DFT results

Crystal	Symmetry	System	Functional	Remark	Electron effective mass [m0]
C5H5BO4	P2_1/c, No. 14	-	vdW-DF	doubtful	6.51
C10H16N2Se2	P-1, No. 2	pressure: 1 GPa	DFT (LDA)	-	2.46
Pb5CdSe3Te3	P3m1, No. 156	biaxial ε∥ = -4.5%, (11-20) plane	GLLB-SC	-	0.19
SeO2	P2_12_12_1, No. 19	shear strain of +2.4% between the [100] and [001] directions	rev-vdW-DF2	-	0.85
MgNbRuAl	F-43m, No. 216	-	DFT (r2SCAN)	-	0.32
Mg2Ga2O5	P63/mmc	-	DFT (r2SCAN)	-	0.29
LaYO3	Imma, No. 74	under biaxial strain of +2% in the (100) plane, other dimensions fixed	DFT (r2SCAN)	-	0.76
MgCd5Se3Te3	Pm, No. 6	-	DFT (r2SCAN)	-	0.12
Sb3NbO7	C222_1, No. 20	-	hybrid DFT (HSE06)	-	0.57
KInI3	R3, No. 146	-	WC	-	0.33
Ga4TeSe3	P63mc	-	r2SCAN+D4	-	0.12
CaSb2O4	I4/mmm, No. 139	at the lattice parameters of CaIn2O4	TASK	-	0.36
Sc3InAlN5	R3m, No. 160	biaxial ε∥ = +0.75%, (10-10) plane	DFT-PBEsol	doubtful	0.45
Li2ThBi2	P-3m1	at 1 GPa	r2SCAN+rVV10	-	0.40
Sc2InGa2N5	P-1, No. 2	P-1 ordered phase, 56% dissimilar pairs	DFT (r2SCAN)	-	0.55
NaAg3HfS4	Ima2, No. 46	-	MS0	-	0.46